When Cr3NiRh4 intermetallic (I4/mmm, no. 139) is calculated with r²SCAN, the logarithmic volume derivative of the magnetic moment is 1.99 and the B is 194 GPa.